Simulation summary

K4BeP2 in R-3m by r2SCAN+rVV10 => smallest principal value of the lattice thermal conductivity tensor at 300 K from the Boltzmann transport equation with r²SCAN 1.52 W/mK, r2SCAN BTE mode-averaged phonon linewidth normalized by frequency at 300 K 4.0 %, r2SCAN Boltzmann-transport lattice thermal conductivity anisotropy (highest/lowest direction) at 300 K 1.14, Λ_50 at 300 K (phonon BTE, r2SCAN) 14.1 nm, isotopically pure average lattice thermal conductivity at 300 K (r2SCAN, BTE) 1.66 W/mK, lattice thermal conductivity along the most conductive direction at 300 K (BTE, r2SCAN) 1.72 W/mK
KLaF4 in P4/mmm by r2SCAN, of the electrons alone, at long wavelengths => optical refractive index 1.491, birefringence 0.052
V4C3H in R-3m by LDA => absorption length at 30.4 nm (TDDFT) 14.7 nm, absorption length at 58.4 nm (TDDFT) 6.1 nm, TD-DFT reflectivity R at λ = 30.4 nm 0.68 %, TD-DFT reflectivity R at λ = 58.4 nm 24.9 %
CaMg3Pd2 in P6/mmm, wavelength: 532, thickness: 10 by GGA-PBEsol => minimum principal-axis plasma energy ħω_p,min 4.98 eV, second-largest principal plasma energy ħω_p as a fraction of the largest 0.71, reflectance R at λ = 532 nm 65 %, −ε_1/ε_2 at 532 nm 1.44, lightness in CIE L*a*b* colour space 87, CIELAB a* 2
Tl3PbBr5 in P2_12_12_1 by HSE06 => calculated direct gap E_g^dir 3.69 eV
antiperovskite Sc3InN by r²SCAN => lowest principal value of ρ_e-ph at 300 K from the r2SCAN functional 21.50 uOhm cm, resistivity anisotropy ρ_max/ρ_min (r2SCAN) 1, phonon-limited resistivity at 77 K from the Ziman formula (r2SCAN) 1.61 uOhm cm, r2SCAN relative temperature coefficient of the electron-phonon resistivity, d(ln ρ)/dT, at 300 K 0.42 % per K, r2SCAN Drude scattering time τ at 300 K 25.8 fs, unscreened plasma frequency ω_p from the r²SCAN functional 2.97 eV
TiTc2Al in Fm-3m by GGA-PBEsol => thermal pressure coefficient at 300 K (PBEsol) 5.76 MPa/K
GaAl7 in P4/mmm by r²SCAN => cell volume per atom 16 Å3/atom